First-principles data

According to DFT-PBE, Pd substituting for Ni in NiRuCuAl in F-43m (1 in 8) has a N(E) within ~0.4 eV of E_F of 1.030 states/eV per atom, a spin polarisation near the Fermi level of -32.25 %, a total spin magnetic moment of the cell of 6.655 μ_B and a maximum atom-resolved spin moment of 0.497 μ_B.
According to DFT-PBE, Al4Ba in I4/mmm has a N(E) within ~0.4 eV of E_F of 0.282 states/eV per atom.
At the DFT-PBE level, a neutral titanium-site vacancy (VTi) in FeB-type TiSi (32-site supercell) shows a N(E) within ~0.4 eV of E_F of 0.505 states/eV per atom.
According to DFT (LDA), titanium at the chromium position (TiCr) in C15 Cr2Nb in Fd-3m (substitution level 1/16) has a N(E) within ~0.4 eV of E_F of 0.968 states/eV per atom.